Within DFT (r2SCAN), Hf4NbIn3 in No. 123 is found to have an avg. Im ε_inter for λ from 800 to 2500 nm of 36.